First-principles data

Q: What does rev-vdW-DF2 give for one F adatom on unsupported puckered single-layer SnSe?
A: The stable charge state at midgap Fermi level is -1 e.

Task: estimate the dielectric-dependent range-separated hybrid r2SCAN result for vanadium on Mo's site in free-standing monolayer MoSi2N4 (remark: a charge is only barely stable).
Answer: stable charge state at midgap Fermi level -1 e, highest thermodynamically stable charge state 1 e and lowest stable charge state -1 e

Task: estimate the dielectric-dependent range-separated hybrid r2SCAN result for a vacancy of B beside O on N's site in free-standing monolayer h-BN.
Answer: stable charge state at midgap Fermi level 0.00 e, highest thermodynamically stable charge state 0.00 e and lowest stable charge state -2 e

Task: estimate the rev-vdW-DF2 result for Cl on Se's site beside a vacancy of Se across the layer in free-standing monolayer 2H-MoSe2.
Answer: stable charge state at midgap Fermi level 0.00 e

Q: What does rev-vdW-DF2 give for OH on As's site in free-standing monolayer arsenene (buckled honeycomb)?
A: The stable charge state at midgap Fermi level is 0.00 e.

Task: estimate the rev-vdW-DF2 result for one Ni adatom on unsupported puckered single-layer GeS.
Answer: stable charge state at midgap Fermi level 0.00 e

Task: estimate the HSE06 result for the Mo-on-W substitutional defect in suspended monolayer 2H-WS2 subjected to 2% equibiaxial tension.
Answer: stable charge state at midgap Fermi level 0.00 e and lone stable charge state 0.00 e

Q: What does r2SCAN+rVV10 give for freestanding 1T-HfS2 monolayer with one Li adatom?
A: The stable charge state at midgap Fermi level is 1 e.